hydroxylated α-cristobalite SiO2(101) with 4.9 single silanols per nm², reaction O-Hf(MeCp)2(OMe)* + H2O → O-Hf(MeCp)(OH)(OMe)* + MeCpH (co-reactant's ligand exchange; following O-H* + Hf(MeCp)2Me(OMe) → O-Hf(MeCp)2(OMe)* + CH4; the grafted Hf is bonded to one O of the surface), slab model with a 1.63 nm² lateral cell by transition-state theory on HSE06-D3(BJ)//r2SCAN+rVV10 (remark: r2SCAN+rVV10 missed its lab check on barriers; a higher saddle may lie on the way) → log rate (base 10, s⁻¹ per free site) with the gas at 1 Torr as the initial state, at 100 °C -4.5, log rate (base 10, s⁻¹ per free site) with the gas at 1 Torr as the initial state, at 200 °C -3.1, log rate (base 10, s⁻¹ per free site) with the gas at 1 Torr as the initial state, at 300 °C -2.1, log rate (base 10, s⁻¹ per free site) with the gas at 1 Torr as the initial state, at 400 °C -1.4, log10(k/s⁻¹) from the adsorbed state at 100 °C -2.6, log10(k/s⁻¹) from the adsorbed state at 200 °C 0.7
reaction Ru(acac)* + O* → Ru(CH3C(O)CHC(CH2)O)* + OH* on Ru(0001), acac: acetylacetonate by optB88-vdW//rev-vdW-DF2 (remark: the same calculation in rev-vdW-DF2 missed its lab check) → activation energy relative to the separately adsorbed reactants 1.40 eV